{"compound": "GeS3", "space_group": "I2_12_12_1", "method": "r²SCAN+rVV10", "volume [Å³/atom]": 24}
{"compound": "Th2SbON", "space_group": "P3m1", "method": "r²SCAN+rVV10", "volume [Å³/atom]": 21}